Within SevenNet-0 (machine-learned potential), TiTa in Cmmm ((001) plane strained biaxially by +1%) is found to have a strain-induced change in total energy of 0.497 meV atom⁻¹ and a half-trace of the in-plane stress tensor (compression negative) of 0.504 GPa.

Within PBEsol, HfZr$_{2}$TiO$_{8}$ in C222 ((001) plane strained biaxially by -2%) is found to have a strain-induced change in total energy of 6.333 meV atom⁻¹ and a half-trace of the in-plane stress tensor (compression negative) of -3.716 GPa.